DFT results

beta-Mn-type Mo₃Al₂C, Zr_Mo, 1 out of 12; HSE06; near-Fermi-level density of states (DOS, window half-width ≈ 0.4 eV): 0.421 states/eV per atom